According to DFT-LDA, Se_P in orthorhombic B5N3PAs [Imm2] (1 in 5) (remark: doubtful) has a calculated largest E_g near the Fermi energy of 0.429 eV. According to r²SCAN, Sb substituting for S (site 1 of 2) in Ag2Al2S3Se [C2] (1 in 12) has a total magnetization of the cell of 1 μ_B and a largest single-site spin moment (m_max) of 0.260 μ_B. According to optB88-vdW, a (001)-oriented surface of tetragonal Ti2As [I4/mmm] (21.1 Å film) (remark: doubtful: it includes the strain energy of another functional's geometry) has a γ_surf of 1.74 J m⁻². According to r²SCAN, Si_Al in hexagonal Sn3AlZr5 [P6_3/mcm] (1 in 4) has a unit cell dimension a of 8.698 angstrom, a lattice constant c of 5.895 angstrom, a mean dopant-site bond length (CN = 8) of 2.764 angstrom and a relative change in volume per atom of -0.289 %. At the GGA-PBEsol level, a (100)-oriented surface of tetragonal Mn2LaGeSi [I4mm] (4.0 Å film) shows a ⟨d_NN⟩ of 2.501 angstrom, an extent of the slab's atomic coordinates along the surface normal of 2.914 angstrom and a minimum interatomic distance of 2.306 angstrom. At the PET-MAD-S 1.6 (machine-learned potential) level, a (100)-oriented surface of tetragonal GeTe [P4/m] (11.1 Å film) shows a γ_surf of 0.12 J m⁻². According to r2SCAN+D4, neutral V_Cd (next to 3 O and 1 S) in trigonal Cd2OS [P3m1] (36-atom cell, from the pure elements) has a formation enthalpy of 4.05 eV. According to HSE, Ba3Hf2ZrO9 [P-3m1] has a calculated largest E_g near the Fermi energy of 4.989 eV and a calculated energy of the lowest unoccupied state relative to the highest occupied state of 4.989 eV.